Computed values

Si2N2O (amorphous), one He atom, solute at rest in its lowest-energy site in one amorphous cell, centred 3.08 Å from the nearest atom of the solute-free host, minimum solute–host separation r(He–O) = 3.08 Å | r²SCAN+rVV10 (remark: a learned potential made the glass) | Bader charge of He: -0.01 e | largest displacement of an atom of the glass: 0.00 Å | strain energy of the glass: 0.00 eV
hydrogenated amorphous silicon carbonitride (SiCN:H) with 39% H (modelled as Si36N22C28H54), one He atom, at one cell's lowest site, centred 2.45 Å from the nearest atom of the undisturbed glass, closest contact He to H 2.53 Å, at rest | r²SCAN+rVV10 (remark: the glass is a bond-switching model) | Bader charge of He: -0.01 e | largest displacement of an atom of the glass: 0.11 Å | strain energy of the glass: 0.00 eV
GeS2 (amorphous), one He atom, solute at rest in its lowest-energy site in one amorphous cell, centred 3.74 Å from the nearest atom of the solute-free host, minimum solute–host separation r(He–S) = 3.74 Å | r²SCAN+rVV10 (remark: a learned potential made the glass) | Bader charge of He: -0.01 e | largest displacement of an atom of the glass: 0.02 Å | strain energy of the glass: 0.00 eV
Nb2O5 (amorphous), one He atom, solute at rest in its lowest-energy site in one amorphous cell, centred 2.95 Å from the nearest atom of the solute-free host, minimum solute–host separation r(He–O) = 2.95 Å | r²SCAN+rVV10 (remark: a learned potential made the glass) | Bader charge of He: -0.01 e | largest displacement of an atom of the glass: 0.01 Å | strain energy of the glass: 0.00 eV
InGaZnO4 (amorphous), one He atom, transition state at the bottleneck of one cell, in a ring of 3 Ga, 1 Zn and 4 O atoms, centered 1.67 Å from the nearest atom of the unperturbed glass, shortest contact He–O 2.05 Å | r²SCAN+rVV10 (remark: a learned potential made the glass) | Bader charge of He: -0.05 e | largest displacement of an atom of the glass: 0.45 Å | strain energy of the glass: 0.37 eV
Si32C16O48H32 model of organosilicate glass (SiCOH) in which one bridge in four is CH2, one He atom, saddle point at a single cell's diffusion bottleneck, whose center is 1.88 Å from the closest atom of the guest-free glass, closest contact d(He–H) = 2.03 Å | r²SCAN+rVV10 (remark: the glass is a bond-switching model) | Bader charge of He: -0.01 e | largest displacement of an atom of the glass: 0.22 Å | strain energy of the glass: 0.01 eV
densified a-SiO2, one He atom, at the transition state in the bottleneck of one simulation cell, within a ring of 8 Si and 8 O, centered 1.91 Å from the nearest atom of the unperturbed glass, shortest contact He···O 2.16 Å | r²SCAN+rVV10 (remark: the glass is a bond-switching model) | Bader charge of He: -0.02 e | largest displacement of an atom of the glass: 0.27 Å | strain energy of the glass: 0.13 eV
carbon-doped oxide (SiCOH) with one CH3 per Si (amorphous Si22C22O33H66 model), one He atom, solute at rest in its lowest-energy site in one amorphous cell, centred 2.59 Å from the nearest atom of the solute-free host, minimum solute–host separation r(He–H) = 2.67 Å | r²SCAN+rVV10 (remark: the glass is a bond-switching model) | Bader charge of He: -0.01 e | largest displacement of an atom of the glass: 0.09 Å | strain energy of the glass: 0.00 eV
a-SiBCN (8 at.% H, Si28B24N54C8H10 supercell), one He atom, transition state at the bottleneck of one cell, in a ring of 4 Si, 3 B and 7 N atoms, centered 2.01 Å from the nearest atom of the unperturbed glass, shortest contact He–N 2.16 Å | r²SCAN+rVV10 (remark: the glass is a bond-switching model) | Bader charge of He: -0.04 e | largest displacement of an atom of the glass: 0.23 Å | strain energy of the glass: 0.13 eV
Ga2O3 (amorphous), one He atom, solute at rest in its lowest-energy site in one amorphous cell, centred 2.43 Å from the nearest atom of the solute-free host, minimum solute–host separation r(He–O) = 2.50 Å | r²SCAN+rVV10 (remark: a learned potential made the glass) | Bader charge of He: -0.02 e | largest displacement of an atom of the glass: 0.07 Å | strain energy of the glass: 0.02 eV
AlN (amorphous), one He atom, solute at rest in its lowest-energy site in one amorphous cell, centred 2.09 Å from the nearest atom of the solute-free host, minimum solute–host separation r(He–Al) = 2.13 Å | r²SCAN+rVV10 (remark: a learned potential made the glass) | Bader charge of He: -0.07 e | largest displacement of an atom of the glass: 0.06 Å | strain energy of the glass: 0.03 eV
Zr2Al2O7 (amorphous), one He atom, solute at rest in its lowest-energy site in one amorphous cell, centred 2.54 Å from the nearest atom of the solute-free host, minimum solute–host separation r(He–O) = 2.57 Å | r²SCAN+rVV10 (remark: a learned potential made the glass) | Bader charge of He: -0.03 e | largest displacement of an atom of the glass: 0.04 Å | strain energy of the glass: 0.01 eV